{"formula": "wurtzite-structure ZnO with 25% of its cation sites occupied by Mn", "case": "σ = 0, Zn36Mn12O48 SQS (one configuration), lowest path found for P reversal of 48 f.u., no constraint on the path", "xc": "HSE06 on r2SCAN+rVV10 geometries", "remark": "an electronic state is unsure; a structure has almost no gap, so the k-mesh may be too coarse", "calculated energy band gap (at the transition state) [eV]": 1.13}
{"formula": "[Cu(C10H13N2O8)(H2O)]²⁻ in aqueous solution", "case": "distorted tetrahedral, singlet, ligand bound by 1 amine N and 2 carboxyl O, protonated at amine N; ligand, in any protonation state: ethylenediaminetetraacetate", "xc": "ωB97M-V/SMD//B3LYP-D4 with no outer waters", "Wiberg bond order, Cu–carboxyl O (minimum)": 0.11, "highest Cu–O(carboxyl) Wiberg bond order": 0.14, "Wiberg bond index between Cu and the amine N of the ligand": 0.07, "Cu–OH₂ bond order (Wiberg)": 0.15}
{"formula": "Si(100)-(2×1) slab fully Cl-capped at the dimers, one Cl per dimer atom", "case": "etch step (*Ge)(*Si)(*SiCl)SiCl + Cl(g) → (*Si)(*SiCl)SiCl2 + *Ge• (Cl• breaking the Si-Ge back bond, from the Si side; Ge in place of one of the site's Si neighbours), in-plane supercell area: 1.18 nm2", "xc": "RPBE//r2SCAN+rVV10", "remark": "r2SCAN+rVV10 missed its lab check on barriers; its electronic state is in doubt; other bonds change too; semilocal DFT tends to lower or remove radicals' barriers; the etchant has already bound at the start; the path was followed in a higher electronic state; the saddle may be that of another motion", "E(TS) − E(adsorbed state) [eV]": 0.33, "effective barrier, defined as the largest rise from any state to a later state [eV]": 0.33}
{"formula": "(111)-oriented bixbyite In2O3 with a bare surface", "case": "C atom (bonded to 3 H and N; 4.9 Å above the adsorbate-free surface's top heavy atom; one of 2 alike) of intact adsorbed Hf(NEtMe)4, adsorbate coverage of 0.56 per nm²", "xc": "r2SCAN+rVV10", "minimum C–H bond length [Å]": 1.09, "C-H bond length (max) [Å]": 1.10, "C–N bond length [Å]": 1.46}
{"formula": "substitutional Nb at a site 4.2 Å below the Ru(0001) surface", "xc": "rev-vdW-DF2", "remark": "this method missed its lab check on pure metals", "E_sub (Nb replacing Ru, solid Nb and Ru as references) [eV]": -0.49}
{"formula": "the gas-phase protolysis SiHCl3 + HBr → SiHBrCl2 + HCl", "xc": "CCSD(T)//ωB97X-D3(BJ)", "remark": "the same calculation in ωB97M-V missed its lab check on activation energies; its basis overbinds saddles with such heavy atoms, so the barrier is probably too low", "enthalpy of activation at 298 K (singlet pathway, from separated reactants) [kJ mol⁻¹]": 163.5}
{"formula": "protolysis of cyclopentadienyl(nitrosyl)nickel by HI in the gas phase, giving NiI(NO) and cyclopentadiene", "xc": "ωB97X-D3(BJ)", "reacting H-I bond distance in reactant 2 [Å]": 1.61, "H-I Mayer BO (reacting bond, reactant 2)": 0.99}
{"formula": "m-ZrO2", "case": "complex formed by an oxygen vacancy and a gallium substitutional on zirconium (V_O–Ga_Zr), ground-state configuration in each charge state", "xc": "DFT-HSE06", "remark": "not checked against measurements", "relaxation volume of the defect with charge +1, electron chemical potential at the VBM [Å³]": -3.7, "ΔV_rel (q = +1, EF = EC) [Å³]": -4.2, "dE_f/dε_∥ ((001) biaxial strain, tension positive, charge state +1, EF = E_VBM) [meV/%]": 130, "slope of defect formation energy vs. tensile strain, uniaxial stress along [100], charge +1, Fermi level at the valence band edge [meV/%]": 45}
{"formula": "reaction Ti(CH3)Cp2* → TiCp2* + CH3* on N/Ti-terminated TiN(100)", "xc": "harmonic transition-state theory on r2SCAN+rVV10//rev-vdW-DF2", "remark": "the same calculation in rev-vdW-DF2 missed its lab check on barriers; the barrier may be far too high, as the path may not begin at the reactant's lowest pose", "log10(k1/s⁻¹), forward step, T = 200 °C": -2.0, "log10(k1/s⁻¹), forward step, T = 300 °C": 0.5, "log10(k1/s⁻¹), forward step, T = 400 °C": 2.4, "300 °C reverse rate constant per site at unit coverages, log10(k/s⁻¹)": 5.9}
{"formula": "low-cristobalite SiO2(101) covered with OCH3 at an areal density of 4.9 nm⁻²", "case": "Hf atom (bonded to 4 Cl, and to 2 O of the surface) of intact adsorbed HfCl4, adsorbate coverage of 0.61 per nm²", "xc": "r2SCAN on r2SCAN+rVV10 geometries", "Bader atomic charge q(Hf) in the electronic ground state [e]": 2.43, "final-state Bader charge of Hf, including the core-hole charge [e]": 2.44, "adsorbate's uptake of Bader electrons in response to core ionisation (overstates the charge transfer)": 0.18}
{"formula": "hydrogen loss from adsorbed HCOOH (HCOOH* → COOH* + H*) on the Rh(211) slab carrying 1.7 preadsorbed C5H4Me groups per nm²", "case": "periodic surface cell of 1.78 square nanometres", "xc": "harmonic transition-state theory on optB88-vdW//rev-vdW-DF2", "remark": "the same calculation in rev-vdW-DF2 missed its lab check on clean surfaces' barriers; the layer has a lower arrangement that the search missed; any barrier to entering the layer is left out; no saddle, as the path falls straight to the products", "log10(reaction probability per collision from the gas) at 300 °C, site blocking by the layer ignored": 0.0}
{"formula": "gaseous Ir(OMe)2", "case": "name: dimethoxoiridium", "xc": "G0W0@ωB97X-D3(BJ)//ωB97X-D3(BJ)", "remark": "not checked against measurements; a ground state's spin is unsure", "ionisation energy of occupied level 13, counted from the highest, degenerate levels grouped [eV]": 17.6, "ionisation energy of occupied level 14, counted from the highest, degenerate levels grouped [eV]": 22.4, "ionisation energy of occupied level 15, counted from the highest, degenerate levels grouped [eV]": 23.0, "ionisation energy of occupied level 16, counted from the highest, degenerate levels grouped [eV]": 31.0, "ionisation energy of occupied level 17, counted from the highest, degenerate levels grouped [eV]": 31.6}